According to r2SCAN+rVV10, the reaction [C7H17NO2Si]H* + Hf(NMe2)4 → [C7H17NO2Si]Hf(NMe2)3* + HNMe2 (Hf(NMe2)4 = tetrakis(dimethylamido)hafnium) at a full inhibitor layer of (3-aminopropyl)triethoxysilane (bound by APTES + H* → SiC7H18NO2* + C2H6O; 1.7 per nm²) on amorphous HfO2 surface bearing 6.7 OH groups per nm² (lateral cell area: 1.19 nm²) (remark: one patch of a glass that a learned potential made) has a shorter reacting H–N bond distance at the saddle point of 1.28 Å, a TS H···N distance, longer reacting contact of 1.32 Å, a shorter reacting Hf–N bond distance at the saddle point of 2.27 Å and a TS Hf···N distance, longer reacting contact of 2.30 Å.
According to HSE06-D3(BJ)//r2SCAN+rVV10, the reaction Co(CO)3(NO) → Co(CO)2(NO)* + CO on amorphous SiO2 surface bearing 4.1 OH groups per nm² (lateral cell area: 1.45 nm²) (remark: r2SCAN+rVV10 missed its lab check on barriers; its electronic state is in doubt; one patch of a glass that a learned potential made; the slab has a lower form) has an activation barrier relative to the adsorbed state of 1.38 eV and a TS energy relative to separated reactants of 0.62 eV.
At the transition-state theory on optB88-vdW//r2SCAN+rVV10 level, the reaction C4H11OSi* + H2 → SiMe3(OMe) + H* at a full inhibitor layer of methoxytrimethylsilane (bound by SiMe3(OMe) → SiC4H11O* + ½ H2; 2.5 per nm²) on bare Ru(0001) surface (A = 1.57 nm², P = 10 Pa) (remark: r2SCAN+rVV10 missed its lab check on layers' densities and losses; a barrierless path may exist; a higher saddle may lie on the way; some of the layer's molecules broke further as it was packed) shows a log10 of the rate constant of the reverse reaction in s⁻¹ at 250 °C of 4.4 and a decadic logarithm of the reaction probability per incident molecule at 250 °C of -4.4.
According to transition-state theory on r2SCAN+rVV10, the reaction O-H* + Ru(acac)2(CO)2 → O-Ru(acac)(CO)2* + Hacac (Ru(acac)2(CO)2 = bis(acetylacetonato)dicarbonylruthenium) on TiN(111) covered by a complete O layer continuing the N sublattice, with H on one third of the O atoms (A = 1.62 nm², P = 10 Pa) (remark: this method missed its lab check on sticking probabilities; from a constrained structure, not a true saddle; its electronic state is in doubt; with estimated vibrations) has a log₁₀ of the net reaction rate per surface site (s⁻¹) at 150 °C, side reactions ignored of -3.6, a log₁₀ of the net reaction rate per surface site (s⁻¹) at 250 °C, side reactions ignored of -4.2, a log₁₀ of the net reaction rate per surface site (s⁻¹) at 350 °C, side reactions ignored of -4.5 and a log₁₀ of the net reaction rate per surface site (s⁻¹) at 450 °C, side reactions ignored of -4.8.
According to rev-vdW-DF2//r2SCAN+rVV10, the reaction HfI4 → HfI3* + I* at a full inhibitor layer of butanethiol (bound by BuSH → C4H9S* + ½ H2; 6.1 per nm²), less one molecule per cell, on bare W(110) surface (lateral cell area: 1.48 nm²) (remark: not checked against measurements; the inhibitors move aside, over an unknown barrier; the reference layer relaxed to a lower form) has a reaction energy from the separated reactants to the adsorbed products of 0.49 eV.
According to transition-state theory on rev-vdW-DF2//r2SCAN+rVV10, the reaction O-H* + MoO2Cl2 → O-MoO2Cl* + HCl at a full inhibitor layer of ethanol (bound by EtOH + OH* → C2H5O* + H2O; 3.4 per nm²), less one molecule per cell, on a-MoO3 with 4.1 OH/nm² (Mo native oxide model) (A = 1.46 nm², P = 10 Pa) (remark: not checked against measurements; from a constrained structure, not a true saddle; one patch of a glass that a learned potential made; with estimated vibrations) has a common logarithm of the forward reaction rate coefficient (per second, from the adsorbed state) at 400 °C of 7.8.
According to ωB97M-V//r2SCAN+rVV10, the reaction O-H* + Hf(OtBu)4 → O-Hf(OtBu)3* + tBuOH (Hf(OtBu)4 = tetrakis(tert-butoxo)hafnium) on amorphous InGaZnO4 surface bearing 6.9 OH groups per nm² (lateral cell area: 2.33 nm²) (remark: not checked against measurements; one patch of a glass that a learned potential made; the slab has a lower form) has a reaction energy from the separated reactants to the adsorbed products of -2.71 eV, an energy of the separated products relative to the separated reactants of -2.11 eV and an energy of desorption of the volatile product of 0.60 eV.
According to transition-state theory on optB88-vdW//r2SCAN+rVV10, the reaction MoCl5 → MoCl4* + Cl* at a full inhibitor layer of butyltrihydroxysilane (bound by Si(nBu)(OH)3 → SiC4H11O3* + ½ H2; 5.2 per nm²), less one molecule per cell, on bare Mo(110) surface (A = 1.54 nm², P = 10 Pa) (remark: not checked against measurements; each molecule is taken to wait as the bound ion; from a constrained structure, not a true saddle; the adsorbed precursor is ionized, so this holds only at about one per cell; the reference layer relaxed to a lower form; the top is only an upper limit; the top may be a constrained point on the way into the layer; with estimated vibrations) has an Arrhenius activation energy referenced to the adsorbed state at 400 °C of 1.52 eV, a common logarithm of the forward reaction rate coefficient (per second, from the adsorbed state) at 400 °C of 0.6 and a log10(forward TOF / s⁻¹) at 400 °C, without the back reaction of -0.3.
At the rev-vdW-DF2//r2SCAN+rVV10 level, the reaction Ru(chd)(CO)3 → Ru(CO)3* + chd* (Ru(chd)(CO)3 = tricarbonyl(1,3-cyclohexadiene)ruthenium) at a full inhibitor layer of pyridine (bound by pyridine → C5H4N* + ½ H2; 4.7 per nm²), less one molecule per cell, on bare Cu(111) (1.48 nm² cell) (remark: not checked against measurements; from a constrained structure, not a true saddle; the inhibitors move aside, over an unknown barrier) shows a TS energy relative to separated reactants of 2.37 eV, an activation barrier relative to the adsorbed state of 2.94 eV and a change in transition-state energy on inhibition, inhibited minus uninhibited, most favourable site on each surface of 2.89 eV.
At the ωB97M-V//r2SCAN+rVV10 level, the reaction HfCl4 → HfCl3* + Cl* at a full inhibitor layer of (dimethylamino)trimethylsilane (bound by SiMe3(NMe2) → SiMe3(NMe2)*; 0.9 per nm²) on fluorine-functionalized amorphous Al2O3 at a coverage of 7.2 F/nm² (lateral cell area: 1.11 nm²) (remark: not checked against measurements; from a constrained structure, not a true saddle; one patch of a glass that a learned potential made; the slab has a lower form) shows a TS energy relative to separated reactants of -0.92 eV, an activation barrier relative to the adsorbed state of 0.61 eV and a change in transition-state energy on inhibition, inhibited minus uninhibited, most favourable site on each surface of 0.59 eV.